* SiBr2Cl* → SiBr2* + Cl* on the Si-terminated tetragonal WSi2(112) surface: r²SCAN+rVV10//rev-vdW-DF2 (remark: not checked against measurements) reaction energy E_rxn, non-interacting separate adsorbates -0.52 eV
* Mo(C2H5)Cl3* → MoCl3* + C2H5* on Mo(110): optB88-vdW//rev-vdW-DF2 (remark: this method puts whole depositions too far uphill; a bond is so stretched that an adsorbate may be little more than its pieces) reaction energy E_rxn, non-interacting separate adsorbates 0.28 eV
* RhCl2* dissociation to RhCl* + Cl* on CO/Rh(211) with 5.6 CO species/nm², 1.07 nm² of surface per periodic cell: r²SCAN+rVV10//rev-vdW-DF2 (remark: this method puts whole depositions too far uphill; the slab's lower magnetic state isn't used) reaction energy E_rxn, non-interacting separate adsorbates -0.04 eV
* bare Ru(0001), reaction [C5H7N2]* + Ru(tmm)(CO)3 → [C5H7N2]Ru(tmm)(CO)2* + CO (Ru(tmm)(CO)3 = tricarbonyl(trimethylenemethane)ruthenium) at a full inhibitor layer of 1,3-dimethylimidazol-2-ylidene (bound by IMe → C5H7N2* + ½ H2; 3.8 per nm²), less one molecule per cell,, 1.57 nm² cell: rev-vdW-DF2//r²SCAN+rVV10 (remark: not checked against measurements) adsorbed-product state energy with respect to the isolated reactants 0.32 eV, net reaction energy with reactants and products at infinite separation 1.58 eV